YScTa2Ir4Sb4 (space group Pm), (1,1) superlattice by r2SCAN+rVV10 → calculated energy band gap 0.94 eV